Task: estimate the ωB97M-V/C-PCM//B3LYP-D4 result for aqueous-phase rupture of the Si–O linkage by H2O in tin silicate modeled as the cluster Si(OH)3-OSn(OH)3 (3 further explicit waters, in pure water, associative path) (remark: this method missed its lab check; includes the metal's uptake of water; the metal may hold too few waters; forms with a further bridge, which can be much lower, were left out).
Answer: ΔG(INT1, adduct) at 25 °C relative to separated reactants 13.3 kJ/mol, Gibbs free energy of the second transition state (H transfer) relative to the separated reactants at 25 °C 14.7 kJ/mol, ΔG of the second intermediate vs. separated reactants (adduct, 25 °C) -4.4 kJ/mol and ΔG(TS3, Si–O cleavage) vs. separated reactants at 25 °C 4.7 kJ/mol

Q: What does PBE0-D3(BJ)/SMD//B3LYP-D4 give for In-O cleavage by H3PO4(aq) in a model of In silicate (cluster: [In(OH)3-OSi(OH)3]⁻) (3 further explicit waters, etchant at 1 mol/L, a path on which the metal first binds the new group) (remark: this method missed its lab check; a structure keeps a stray imaginary mode; includes the metal's uptake of water; the metal may hold too few waters; forms with a further bridge, which can be much lower, were left out)?
A: The Gibbs energy change at 25 °C from the separated reactants to the first intermediate (bond uncleaved, metal bearing a new group other than water) is -67.8 kJ/mol.

Q: What does PBE0-D3(BJ)/SMD//B3LYP-D4 give for the aqueous cleavage of the Ge-Ge bond of Ge(GeH3)(OH)2-GeH3 (a cluster model of germanium) by HF2⁻ (3 further explicit waters, etchant at 1 mol/L, associative path) (remark: this method missed its lab check)?
A: The ΔG(INT1, adduct) at 25 °C relative to separated reactants is 39.1 kJ/mol, the free energy of the second transition state (Ge–Ge bond breaking) with respect to the isolated reactants at 25 °C is 112.3 kJ/mol, the relative free energy of the bond-cleaved second intermediate bearing a new group on its center (25 °C, sum of isolated reactants set to zero) is 105.4 kJ/mol and the Gibbs free energy of TS3 (H transfer) relative to the separated reactants at 25 °C is 108.7 kJ/mol.

Q: What does LC-ωPBE-D3(BJ)/SMD//B3LYP-D4 give for the Si–O bond-breaking reaction of the SiO2 model cluster Si(OSiH3)3-OH with HF and H3PO4 in water (3 further explicit waters, etchant at 1 mol/L, its parts already together, associative path) (remark: this method missed its lab check)?
A: The ΔG(INT1, adduct) at 25 °C relative to separated reactants is 41.4 kJ/mol.